{"formula": "ZrSiO4", "sg": "I41/amd", "case": "As on O's site", "xc": "r2SCAN with HSE06 band edges", "remark": "a further charge may be stable; this method missed its lab check", "maximum stable charge state [e]": 5, "lowest thermodynamically stable charge state [e]": -1}
{"formula": "Cu2O", "sg": "Pn-3m", "case": "Hf atom occupying a Cu lattice site (Hf_Cu)", "xc": "DD-RSH-CAM", "remark": "this charge state isn't settled", "d_min(Hf–O), q = +2 [angstrom]": 1.97, "off-center displacement of Hf (charge state +2) [angstrom]": 1.24}
{"formula": "Sr-site-substituted SrHfO3 in the perovskite structure (4 Ba per 8 f.u.)", "case": "one quasi-random cell, stress-free, space group Pmm2", "xc": "r2SCAN+rVV10", "remark": "not checked against measurements", "mean Sr–X distance (X = bonded atom) [angstrom]": 2.798, "shortest Sr bond length [angstrom]": 2.594, "ECoN(Sr)": 9.8, "maximum Sr displacement from the ideal position [angstrom]": 0.09, "mean Ba–X distance (X = bonded atom) [angstrom]": 2.883, "shortest Ba bond length [angstrom]": 2.708}
{"formula": "acid hydrolysis reaction of Si(OH)3-OSn(OH)3 with H3O⁺ (aqueous Si–O cleavage, Sn silicate cluster model)", "case": "3 extra explicit H2O, [etchant] = 1 M, associative pathway", "xc": "ωB97M-V/SMD//B3LYP-D4", "remark": "this method missed its lab check; the metal has fewer neighbors than in many solids, so may react far more easily than its film; the metal may hold too few waters; forms with a further bridge, which can be much lower, were left out", "Δ‡G at 25 °C (greatest increase from the reactants or any preceding local minimum) [kJ mol⁻¹]": 63.8, "log10(k_Eyring/s⁻¹) per bond at 25 °C with 1 mol/L etchant": 1.6}
{"formula": "gas-phase ion-pair formation e⁻ + WCl5(NCMe) → WCl4(NCMe)⁺ + Cl⁻ + e⁻", "case": "NCMe: acetonitrile", "xc": "ωB97M-V//ωB97X-D3(BJ)", "remark": "not checked against measurements", "minimum energy thermochemically required for the reaction at 0 K [eV]": 6.35}
{"formula": "NaCl-type MgO", "case": "(111) epilayer with +2% biaxial strain, sp. gr. R-3m", "xc": "HSE06 on r2SCAN+rVV10 geometries", "remark": "not checked against measurements", "theoretical energy gap [eV]": 6.18}
{"formula": "SiHCl(a) → SiCl(a) + H(a) step on the C49-TiSi2(021) slab terminated by Si (bulk cell with a < c < b)", "xc": "r2SCAN+rVV10//rev-vdW-DF2", "remark": "not checked against measurements", "ΔE of reaction with adsorbates at infinite separation [eV]": -0.50}
{"formula": "5-atom Ir cluster on α-cristobalite SiO2(101) with 4.9 F per 100 Å²", "case": "minimum-energy configuration found, non-reacted with the surface", "xc": "r2SCAN+rVV10", "remark": "this method missed its lab check; an atom lies within the surface; rests on an intact structure that is metastable against reacting with the surface", "cluster binding energy per atom vs. separated adatoms on the surface (positive = bound) [eV]": 3.04, "dissociation energy for loss of one atom as an isolated adatom [eV]": 4.20}